Computed values

Q: What does r²SCAN+rVV10 give for Ni2PdTi2 (P4/mbm, No. 127) (remark: doubtful: it includes the strain energy of another functional's geometry)?
A: The ΔHf is -0.5 eV/atom.

Q: What does TM give for a neutral yttrium-site vacancy (V_Y) in AgAuPdY (I-4m2, No. 119) (pure-element reservoirs, 32-atom supercell) (remark: doubtful: it includes the strain energy of another functional's geometry)?
A: The formation enthalpy is 3.4 eV.